Calculated properties

Cu_n (n = 3) on an α-cristobalite SiO₂(101) slab with 4.9 surface Si-H bonds per nm², lowest-energy geometry found, no chemical reaction with the support | DFT (PBEsol) (remark: the same calculation in r2SCAN+rVV10 missed its lab check; rests on an intact structure that is metastable against reacting with the surface; the flat form may be barely stable, or a saddle) | cluster binding energy per atom vs. separated adatoms on the surface (positive = bound): 1.57 eV | single-atom removal energy, referenced to an isolated adatom on the surface: 1.61 eV | formation energy per atom with respect to bulk metal: 2.28 eV | Eb = (E_slab + n E_atom − E_cluster/slab)/n: 1.79 eV
Ag_2 cluster on Si(100)-(2×1) with H on both dimer atoms, one apiece, lowest-energy geometry found, no chemical reaction with the support | HSE06+D3(BJ)//r2SCAN+rVV10 (remark: the same calculation in r2SCAN+rVV10 missed its lab check) | cluster binding energy per atom vs. separated adatoms on the surface (positive = bound): 0.40 eV | single-atom removal energy, referenced to an isolated adatom on the surface: 0.80 eV | Eb = (E_slab + n E_atom − E_cluster/slab)/n: 1.48 eV
5-atom Ta cluster on the Cu(100) surface, lowest-energy geometry found, no chemical reaction with the support | RPBE (remark: the same calculation in r2SCAN+rVV10 missed its lab check) | cluster binding energy per atom vs. separated adatoms on the surface (positive = bound): 1.98 eV | single-atom removal energy, referenced to an isolated adatom on the surface: 2.40 eV | formation energy per atom with respect to bulk metal: 1.68 eV | Eb = (E_slab + n E_atom − E_cluster/slab)/n: 5.79 eV | energy required to break up into separate 3- and 2-atom clusters on the surface: 2.91 eV
5-atom Au cluster on bare Ti-terminated TiN(111), lowest-energy geometry found, no chemical reaction with the support | DFT (PBEsol) (remark: the same calculation in r2SCAN+rVV10 missed its lab check; includes a change of the slab's own moment; the program warned about an electronic state; the slab's magnetism may be an artefact) | cluster binding energy per atom vs. separated adatoms on the surface (positive = bound): 0.09 eV | single-atom removal energy, referenced to an isolated adatom on the surface: 0.12 eV
In_2 on clean α-Al₂O₃(0001), lowest-energy geometry found, no chemical reaction with the support | rev-vdW-DF2 (remark: the same calculation in r2SCAN+rVV10 missed its lab check) | cluster binding energy per atom vs. separated adatoms on the surface (positive = bound): 0.35 eV | single-atom removal energy, referenced to an isolated adatom on the surface: 0.71 eV | Eb = (E_slab + n E_atom − E_cluster/slab)/n: 1.94 eV
Mo_4 cluster supported on a WSe₂ monolayer, lowest-energy geometry found, no chemical reaction with the support | HSE06+D3(BJ)//r2SCAN+rVV10 (remark: the same calculation in r2SCAN+rVV10 missed its lab check; rests on an intact structure that is metastable against reacting with the surface; the program warned about an electronic state) | cluster binding energy per atom vs. separated adatoms on the surface (positive = bound): 1.62 eV | Eb = (E_slab + n E_atom − E_cluster/slab)/n: 2.63 eV | energy required to break up into separate 2- and 2-atom clusters on the surface: 2.48 eV
Ti_3 cluster supported on a WS₂ monolayer, lowest-energy geometry found, no chemical reaction with the support | r2SCAN+rVV10 (remark: this method missed its lab check; rests on an intact structure that is metastable against reacting with the surface) | cluster binding energy per atom vs. separated adatoms on the surface (positive = bound): 1.28 eV | single-atom removal energy, referenced to an isolated adatom on the surface: 2.71 eV | formation energy per atom with respect to bulk metal: 1.73 eV | Eb = (E_slab + n E_atom − E_cluster/slab)/n: 3.14 eV
adsorbed Ag cluster of size n = 5 on an isolated MoS₂ monolayer with a 1/16 fraction of S vacancies in its top S plane, lowest-energy geometry found, no chemical reaction with the support | DFT (PBEsol) (remark: the same calculation in r2SCAN+rVV10 missed its lab check; each separated part has a vacancy of its own) | cluster binding energy per atom vs. separated adatoms on the surface (positive = bound): -0.49 eV | single-atom removal energy, referenced to an isolated adatom on the surface: -0.62 eV | energy required to break up into separate 3- and 2-atom clusters on the surface: 0.21 eV
5-atom copper nucleus on the clean InP(110) surface, lowest-energy geometry found, no chemical reaction with the support | DFT (PBEsol) (remark: the same calculation in r2SCAN+rVV10 missed its lab check; an atom lies within the surface; may include a change of the surface itself; includes the cost of raising sunken adatoms to the surface; rests on an intact structure that is metastable against reacting with the surface) | cluster binding energy per atom vs. separated adatoms on the surface (positive = bound): 0.46 eV | single-atom removal energy, referenced to an isolated adatom on the surface: 0.24 eV
a 2-atom Mg cluster on graphene, lowest form found, unreacted with the surface | r2SCAN+rVV10 (remark: this method missed its lab check) | cluster binding energy per atom vs. separated adatoms on the surface (positive = bound): 0.05 eV | single-atom removal energy, referenced to an isolated adatom on the surface: 0.09 eV | formation energy per atom with respect to bulk metal: 1.63 eV | Eb = (E_slab + n E_atom − E_cluster/slab)/n: 0.19 eV
platinum cluster (n = 4) on a bare monoclinic-phase HfO₂(-111) substrate, lowest-energy geometry found, no chemical reaction with the support | HSE06+D3(BJ)//r2SCAN+rVV10 (remark: the same calculation in r2SCAN+rVV10 missed its lab check; rests on an intact structure that is metastable against reacting with the surface) | cluster binding energy per atom vs. separated adatoms on the surface (positive = bound): 1.23 eV
a 3-atom Ni cluster on Mo(110), lowest form found, unreacted with the surface | RPBE (remark: the same calculation in r2SCAN+rVV10 missed its lab check) | cluster binding energy per atom vs. separated adatoms on the surface (positive = bound): 0.15 eV | single-atom removal energy, referenced to an isolated adatom on the surface: 0.25 eV | formation energy per atom with respect to bulk metal: -0.11 eV | Eb = (E_slab + n E_atom − E_cluster/slab)/n: 4.25 eV